Simulation summary

formula  space group  case  method  remark  result
Pd4AuAgSn4  Pm  -  HSE06  -  volume 19 Å³/atom
MnGa4  Im-3m  +2% biaxial strain in the (110) plane, other dimensions held  HSE06  not the ground state  magnetic moment per atom 0.2 μ_B/atom